Calculated properties

Task: estimate the OFR2 result for PtNi5 [P-6m2].
Answer: formation energy 0.09 eV per atom